Calculated properties

Within r2SCAN+rVV10, Pm-3m TbZn(110) on C2221 Y3TaO7(100) (remark: this method failed a lab check: work of separation) is found to have a work of separation of 1.68 J/m2.

F-43m GaP(110) on P212121 Rb2S5(001) was studied in r2SCAN+rVV10, where its work of separation equals 0.355 J/m2, its shortest interfacial contact distance equals 2.43 Å and its interfacial dipole equals 1.40 eV.